{"formula": "CaSrTi2O6", "sg": "Pmm2", "xc": "PBE", "computed VBM–CBM gap [eV]": 2.1}
{"formula": "Co2PF", "sg": "R-3m", "xc": "MS2", "computed VBM–CBM gap [eV]": 0.0}
{"formula": "In2B3N3As2", "sg": "R3m", "case": "at p = 1.5 GPa", "xc": "r2SCAN+rVV10", "computed VBM–CBM gap [eV]": 0.0}
{"formula": "La2O3", "sg": "P6/mmm", "case": "(0001) plane strained biaxially by +1%", "xc": "HSE06@PBE", "computed VBM–CBM gap [eV]": 3.0, "expt.": "unstrained La2O3 (P-3m1): band gap 6.0 eV (indirect, approximate)"}
{"formula": "KScO2", "sg": "I4_1/amd", "xc": "r2SCAN0", "computed VBM–CBM gap [eV]": 5.4}
{"formula": "ScInAlN3", "sg": "P-3m1", "case": "ordered P-3m1 structure with 33% unlike-atom pairs", "xc": "PBE0", "computed VBM–CBM gap [eV]": 3.6}
{"formula": "B2NSb", "sg": "R3m", "xc": "TPSS", "computed VBM–CBM gap [eV]": 0.0}
{"formula": "YAlSe3", "sg": "R32", "case": "under biaxial strain of -3% in the (0001) plane, other dimensions fixed", "xc": "PBE0@PBE", "computed VBM–CBM gap [eV]": 2.7}